| compound | space group | system | method | remark | result |
|---|---|---|---|---|---|
| niobium nitride (Nb4N3) | I4/mmm | Nb-site Si, the lowest of the inequivalent sites, rich limits set by the pure elements or spontaneous vacancies, ignoring other compounds | PBEsol on r2SCAN geometries | not checked against measurements | heat of solution of bulk silicon at the Nb-rich limit 2.87 eV; heat of solution of bulk silicon at the N-rich limit 0.83 eV |
| HfN (hafnium mononitride) | Fm-3m | I bound to the N vacancy, I next to 6 Hf and 12 N, including the vacancy's formation, I taken from I2 gas, removed N referred to the pure element | RPBE on rescaled r2SCAN geometries | not checked against measurements; the small cell strains the trapped impurity, raising its energy | dissolution energy neglecting zero-point vibrations 10.85 eV; energy of solution corrected for zero-point vibrations using r2SCAN frequencies 10.89 eV |